Crystal  Space group  Case  Method  Density of states N(E) averaged over approximately EF ± 0.2 eV [states/eV per atom]  Spin polarization P close to the Fermi level [%]  Largest on-site spin moment [μ_B]
Fe5B2  Cmmm  (100) surface, 5.8 Å film  PBEsol  0.888  -37.80  2.777